First-principles data

Crystal & System & Method & Remark & Result \\
\hline
(111) face of bare copper & ordered monolayer of the sulfonic acid C4H10O3S (R-SO3H → RSO3* + ½ H2, R = butyl), 5.21 × 10¹⁴ molecules/cm², 2 per cell & rev-vdW-DF2 & not checked against measurements & SAM formation energy per molecule vs the unfunctionalized surface and gas-phase precursor (negative if exothermic) -1.15 eV; ΔE$_{rxn}$ per unit area (vs uncoated surface + gas, negative if exothermic) -6.0 eV/nm²; φ (uncoated substrate) 5.07 eV \\
bare α-Al$_2$O$_3$(0001) slab & ordered monolayer of the phosphonic acid C12H24F3O3P (R-PO(OH)2 → RPO3H* + H*, R = 12,12,12-trifluorododecyl, H* on a surface anion), 3.41 × 10¹⁴ molecules/cm², 2 per cell & optB88-vdW on rev-vdW-DF2 geometries & not checked against measurements; protons moved, so the layer isn't quite the equation's product; includes a rearrangement of the surface & SAM formation energy per molecule vs the unfunctionalized surface and gas-phase precursor (negative if exothermic) -5.17 eV \\
(0001) face of bare ruthenium & ordered monolayer of the sulfonic acid C12H26O3S (R-SO3H → RSO3* + ½ H2, R = dodecyl), 3.17 × 10¹⁴ molecules/cm², 1 per cell & r2SCAN+rVV10 on rev-vdW-DF2 geometries & not checked against measurements & SAM formation energy per molecule vs the unfunctionalized surface and gas-phase precursor (negative if exothermic) -2.95 eV; φ (uncoated substrate) 5.17 eV \\
(001) face of bare monoclinic HfO$_2$ & ordered monolayer of the thiol C12H23F3S (R-SH → RS* + H*, R = 12,12,12-trifluorododecyl, H* on a surface anion), 3.79 × 10¹⁴ molecules/cm², 1 per cell & rev-vdW-DF2 & not checked against measurements & SAM formation energy per molecule vs the unfunctionalized surface and gas-phase precursor (negative if exothermic) -2.43 eV; ΔE$_{rxn}$ per unit area (vs uncoated surface + gas, negative if exothermic) -9.2 eV/nm² \\
(110) face of bare molybdenum & ordered monolayer of the phosphonic acid C4H11O3P (R-PO(OH)2 → RPO3H* + ½ H2, R = butyl), 4.77 × 10¹⁴ molecules/cm², 1 per cell & r2SCAN+rVV10 on rev-vdW-DF2 geometries & not checked against measurements & SAM formation energy per molecule vs the unfunctionalized surface and gas-phase precursor (negative if exothermic) -3.34 eV; φ (uncoated substrate) 4.76 eV \\
OH-terminated α-cristobalite SiO$_2$(101) (single silanols, 4.9 nm⁻²) & ordered monolayer of the silanetriol C12H25F3O3Si (O-H* + R-Si(OH)3 → O-Si(OH)2R* + H2O, R = 12,12,12-trifluorododecyl), 2.45 × 10¹⁴ molecules/cm², 1 per cell & r2SCAN+rVV10 on rev-vdW-DF2 geometries & not checked against measurements; the silanes aren't cross-linked & SAM formation energy per molecule vs the unfunctionalized surface and gas-phase precursor (negative if exothermic) -1.64 eV \\
(110) face of bare tungsten & ordered monolayer of the thiol C8H18S (R-SH → RS* + ½ H2, R = octyl), 4.72 × 10¹⁴ molecules/cm², 1 per cell & optB88-vdW on rev-vdW-DF2 geometries & not checked against measurements & SAM formation energy per molecule vs the unfunctionalized surface and gas-phase precursor (negative if exothermic) -3.13 eV \\